Simulation summary

Task: estimate the r²SCAN+rVV10 result for cubic Ge(100) covered by cubic ZrN(100).
Answer: shortest interfacial contact distance 2.81 angstrom and interfacial dipole shift -2.58 eV

Q: What does r²SCAN+rVV10 give for a film of Sn(100) on CaSnO3(001)?
A: The interlayer distance at the interface is 2.00 angstrom.

Q: What does HSE06+SOC give for the InP–In0.8125Ga0.1875As0.6875P0.3125 heterointerface on InAs0.0625P0.9375(001)?
A: The barrier height for electrons going from InP to In0.8125Ga0.1875As0.6875P0.3125 is -0.279 eV, the barrier height for holes going from InP to In0.8125Ga0.1875As0.6875P0.3125 is -0.357 eV, the computed energy gap of InP is 1.362 eV and the computed energy gap of In0.8125Ga0.1875As0.6875P0.3125 is 0.726 eV.

Task: estimate the r²SCAN with HSE06 band edges result for an Al3Hf gate electrode on a-Al2O3 (remark: a learned potential made the glass; doubtful).
Answer: p-type SBH 4.73 eV

Task: estimate the r²SCAN+rVV10 result for monoclinic TaSb2(10-1) covered by trigonal PtSe2(0001).
Answer: work of separation (WoS) 0.33 J m-2, shortest interfacial contact distance 3.00 angstrom and CPD 0.05 eV

Task: estimate the r²SCAN+rVV10 with HSE06 band edges result for 1L h-BN on an Ag(100) electrode.
Answer: n-type SBH 2.436 eV and p-type SBH 3.185 eV

Task: estimate the DFT (r2SCAN) result for a Sc3Ir gate electrode on a-HfO2 (remark: a learned potential made the glass; this method failed a lab check: effective work function on HfO₂).
Answer: eWF 3.383 eV

Q: What does r²SCAN+rVV10 with HSE06 band edges give for monoclinic ZnAs2(100) on a cubic ZnSe(100) substrate?
A: The barrier height for holes going from ZnAs2 to ZnSe is 0.54 eV and the barrier height for electrons going from ZnSe to ZnAs2 is -0.92 eV.

Q: What does r²SCAN with HSE06 band edges give for the Zr3Cu4Si2/InAlAs2(001) metal-semiconductor junction (remark: this method failed its lab check)?
A: The n-type SBH is 0.62 eV and the p-type SBH is 0.74 eV.

Task: estimate the r²SCAN+rVV10 result for hexagonal WSe2(0001) covered by hexagonal Ti(0001).
Answer: shortest interfacial contact distance 2.56 angstrom and interfacial dipole shift 0.43 eV

Task: estimate the a dielectric-dependent hybrid+SOC result for the PbZr0.5Sn0.5O3–LaScO3 heterointerface on PbZr0.5Sn0.5O3(001).
Answer: barrier height for holes going from PbZr0.5Sn0.5O3 to LaScO3 0.694 eV, computed energy gap of PbZr0.5Sn0.5O3 3.577 eV and computed energy gap of LaScO3 6.103 eV

Task: estimate the r²SCAN+rVV10 result for Pnnm CrB4(001) on Fm-3m ThN(111).
Answer: work of separation (WoS) 3.74 J m-2, shortest interfacial contact distance 2.58 angstrom and CPD 1.10 eV

Q: What does r²SCAN+rVV10 give for cubic SiGe(110) covered by orthorhombic NbB(010)?
A: The shortest interfacial contact distance is 2.25 angstrom and the interfacial dipole shift is -1.29 eV.

Task: estimate the r²SCAN+rVV10 result for orthorhombic LaAsTe(001) covered by CsCl-type YAg(100).
Answer: shortest interfacial contact distance 2.79 angstrom

Q: What does r²SCAN+rVV10 give for trigonal CaIr2P2(10-10) covered by hexagonal Be(10-10)?
A: The shortest interfacial contact distance is 2.18 angstrom and the interfacial dipole shift is 1.02 eV.

Task: estimate the r²SCAN+rVV10 with HSE06 band edges result for Cmc21 Ge2ON2(100) on R-3m Ba3V2O8(0001).
Answer: barrier height for holes going from Ge2ON2 to Ba3V2O8 -1.73 eV and barrier height for electrons going from Ba3V2O8 to Ge2ON2 -2.61 eV

Q: What does r²SCAN+rVV10 give for orthorhombic Ca2Ge(011) covered by orthorhombic Cu2SnTe3(010) (remark: this method failed a lab check: work of separation)?
A: The work of separation (WoS) is 1.52 J m-2.

Q: What does r²SCAN+rVV10 with HSE06 band edges give for a film of Au(111) on NaF(001)?
A: The n-type SBH is 5.02 eV.

Task: estimate the r²SCAN+rVV10 result for a film of Pd(001) on Mo-terminated Mo2B(001).
Answer: interfacial cleavage energy 5.44 J m-2, metal–substrate work of adhesion W_a (not exceeding 2σ_metal) 4.20 J m-2, Young contact angle θ_Y 0 degrees and interlayer distance at the interface 2.16 angstrom

Q: What does r²SCAN+rVV10 with HSE06 band edges give for monoclinic Sb2AsS2(20-1) on a t-ZrO2(001) substrate?
A: The barrier height for holes going from Sb2AsS2 to ZrO2 is 4.35 eV and the barrier height for electrons going from ZrO2 to Sb2AsS2 is -0.74 eV.

Q: What does dielectric-dependent PBE0 give for a film of a-Hf0.9Nb0.1O2.05 on GaN (remark: a learned potential made the glass)?
A: The computed gate dielectric bandgap is 5.883 eV.

Task: estimate the r²SCAN+rVV10 with HSE06 band edges result for monoclinic Sr2Ru3O10(100)/orthorhombic SrBi2Ta2O9(110) (remark: this method failed a lab check: a barrier's change between two metals on one substrate).
Answer: n-type SBH 2.44 eV and p-type SBH 1.30 eV

Q: What does r²SCAN+rVV10 give for I-42d AgInSe2(101) on R-3 ZnPdF6(01-12)?
A: The work of separation (WoS) is 0.73 J m-2, the shortest interfacial contact distance is 2.05 angstrom and the interfacial dipole shift is -2.16 eV.

Q: What does dielectric-dependent PBE0 give for a film of a-B0.7Ca0.3O1.35 on 4H-SiC (remark: a learned potential made the glass)?
A: The computed gate dielectric bandgap is 8.288 eV.